Simulation summary

orthorhombic Au₂O₃ (space group Fdd2) was studied in r²SCAN, where its largest squared coupling factor of the longitudinal thickness mode equals 1.4 %, its maximum longitudinal piezoelectric strain coefficient equals 3.8 pC/N, its largest e_33 over all crystal orientations equals 0.42 C/m2, its largest thin-film transverse piezoelectric coefficient e31,f equals 0.34 C/m2, its highest longitudinal piezoelectric g constant equals 43.5 mV m/N and its maximum piezoelectric energy-harvesting FOM (e31,f)²/(ε_0ε_r) equals 2.1 GPa. monoclinic NaAg(IO₃)₂ (space group P2₁/c) (temperature: 300) was studied in Boltzmann equation in PET-MAD, on a structure that the potential relaxed and DFT didn't, where its relative weight of the Wigner coherence term in κ_lat at 300 K (BTE with an ML interatomic potential) equals 40 %, its four-phonon scattering fraction for heat-carrying phonons at 300 K (BTE, MLIP) equals 20 % and its MFP below which phonons contribute 50% of κ_lat at 300 K (ML potential, BTE) equals 2.2 nm. Within r²SCAN, trigonal K₃CaIrH₆ (space group P312) is found to have an E_f of -0.4 eV per atom. Within the Bethe-Salpeter equation (on r2SCAN's bands), Cs2As4O7 (space group Pmma) is found to have a BSE-calculated electron–hole binding energy of the lowest-lying spin-singlet exciton of 0.960 eV, a splitting between the lowest singlet and the lowest bright exciton of 0.000 meV, an energy difference ΔE between the first non-dark singlet state and the lowest singlet state of 0.000 meV, a total oscillator strength of the first bright excitonic transition of 0.25 per nm³, a lowest bright exciton oscillator strength for optimally polarised light of 0.7 per nm³ and an exciton singlet–triplet splitting of 541.4 meV. rhombohedral LiNO₃ (space group R-3c) (gap: G0W0) was studied in the Bethe-Salpeter equation (on r2SCAN's bands), where its BSE-calculated electron–hole binding energy of the lowest-lying spin-singlet exciton equals 4.058 eV, its splitting between the lowest singlet and the lowest bright exciton equals 1684 meV, its energy difference ΔE between the first non-dark singlet state and the lowest singlet state equals 1684 meV, its total oscillator strength of the first bright excitonic transition equals 0.23 per nm³, its lowest bright exciton oscillator strength for optimally polarised light equals 0.4 per nm³ and its exciton singlet–triplet splitting equals 435.4 meV. Within r²SCAN, monoclinic TlAuCl₄ (space group C2/c) is found to have an optical permittivity ε_opt of 4.49. Within phonons alone in r2SCAN, at 300 K, rhombohedral Hf₃HgB₄ (space group R-3m) is found to have a mean free path of conduction electrons at 300 K with the r2SCAN meta-GGA of 10.4 nm. Within PBEsol, rock-salt InSe (space group Fm-3m) is found to have an electrical resistivity at 300 K of 36 μΩ·cm.